First-principles data

When monoclinic SrVHTeO6 in P21/c is calculated with r2SCAN, the minimum hydrogen–oxygen bond distance d_min is 0.99 angstrom, the minimum vanadium–oxygen bond distance d_min is 1.66 angstrom, the minimum tellurium–oxygen bond distance d_min is 1.85 angstrom and the minimum strontium–oxygen bond distance d_min is 2.51 angstrom.

We ran r2SCAN on orthorhombic CaIrZnSn in Amm2 and found that its minimum iridium–zinc bond distance d_min is 2.62 angstrom, its minimum iridium–tin bond distance d_min is 2.65 angstrom and its minimum calcium–iridium bond distance d_min is 2.84 angstrom.

We ran r²SCAN+U+rVV10 on Tl3Fe2Br8 in P1 and found that its minimum iron–bromine bond distance d_min is 2.33 angstrom and its minimum thallium–bromine bond distance d_min is 3.10 angstrom.

When orthorhombic Ba7In2SbN2 in Cmmm is calculated with r²SCAN+rVV10, the minimum barium–nitrogen bond distance d_min is 2.56 angstrom, the In–In nearest-neighbor distance is 3.40 angstrom and the minimum barium–antimony bond distance d_min is 3.78 angstrom.

When triclinic C12H12Cl3N2Sb in P-1 is calculated with r²SCAN+rVV10, the minimum hydrogen–carbon bond distance d_min is 1.08 angstrom, the minimum nitrogen–carbon bond distance d_min is 1.34 angstrom, the C–C nearest-neighbor distance is 1.38 angstrom, the minimum nitrogen–antimony bond distance d_min is 2.35 angstrom, the minimum antimony–chlorine bond distance d_min is 2.41 angstrom and the minimum hydrogen–chlorine bond distance d_min is 2.53 angstrom.

When monoclinic Ni5Pd7 in C2/m is calculated with r2SCAN, the minimum nickel–palladium bond distance d_min is 2.54 angstrom.

When orthorhombic Rh5Ge2Si in Pbam is calculated with r2SCAN, the minimum rhodium–silicon bond distance d_min is 2.35 angstrom and the minimum rhodium–germanium bond distance d_min is 2.41 angstrom.

When monoclinic BaNi2In2 in C2/m is calculated with r2SCAN, the Ni–Ni nearest-neighbor distance is 2.50 angstrom, the minimum nickel–indium bond distance d_min is 2.62 angstrom and the minimum barium–nickel bond distance d_min is 3.02 angstrom.

When C7H3Li2NO4 in C2/c is calculated with r²SCAN+rVV10, the minimum carbon–hydrogen bond distance d_min is 1.08 angstrom, the minimum carbon–oxygen bond distance d_min is 1.24 angstrom, the minimum carbon–nitrogen bond distance d_min is 1.34 angstrom, the C–C nearest-neighbor distance is 1.39 angstrom and the minimum lithium–oxygen bond distance d_min is 1.87 angstrom.

When tetragonal ScMgRh in I4mm is calculated with r2SCAN, the minimum scandium–rhodium bond distance d_min is 2.69 angstrom and the minimum magnesium–rhodium bond distance d_min is 2.76 angstrom.

We ran r²SCAN+U+rVV10 on Cs3Cr2Br9 in P63/mmc and found that its minimum chromium–bromine bond distance d_min is 2.45 angstrom and its minimum cesium–bromine bond distance d_min is 3.71 angstrom.

We ran r²SCAN+rVV10 on trigonal CaMg2BiAs in P3m1 and found that its minimum magnesium–arsenic bond distance d_min is 2.69 angstrom, its minimum magnesium–bismuth bond distance d_min is 2.83 angstrom and its minimum calcium–arsenic bond distance d_min is 3.14 angstrom.

We ran r2SCAN on monoclinic Ba2Zn3In2 in C2/m and found that its Zn–Zn nearest-neighbor distance is 2.48 angstrom, its minimum zinc–indium bond distance d_min is 2.81 angstrom and its minimum barium–zinc bond distance d_min is 3.53 angstrom.

We ran r2SCAN on monoclinic Tl2Cu3RhF12 in C2/m and found that its minimum copper–fluorine bond distance d_min is 1.89 angstrom, its minimum rhodium–fluorine bond distance d_min is 1.93 angstrom and its minimum thallium–fluorine bond distance d_min is 2.87 angstrom.

We ran r2SCAN on orthorhombic Li3CaP2 in Immm and found that its P–P nearest-neighbor distance is 2.24 angstrom, its minimum lithium–phosphorus bond distance d_min is 2.48 angstrom, its Li–Li nearest-neighbor distance is 2.49 angstrom and its minimum lithium–calcium bond distance d_min is 2.95 angstrom.

When Li2YInS4 in P2/m is calculated with r2SCAN, the minimum indium–sulfur bond distance d_min is 2.65 angstrom, the minimum lithium–sulfur bond distance d_min is 2.65 angstrom and the minimum yttrium–sulfur bond distance d_min is 2.71 angstrom.